Simulation summary

LiAuP2 (No. 9), Pd(Au), 1 in 10; r2SCAN; lattice parameter a: 6.524 Å; b lattice parameter: 9.506 Å; length of lattice vector c: 5.430 Å; doped-site bond distance d_avg, averaged over the 2 nearest neighbours: 2.340 Å; atomic volume change ΔΩ/Ω_0: -1.269 %